LiMgLa₂Au₄Zn₄ (C2/m) by r2SCAN+SOC (remark: doubtful: it includes the strain energy of another functional's geometry) → energy of mixing from MgLaAu2Zn2 and LiLaAu2Zn2 in the P-3m1 structure 1.575 meV/atom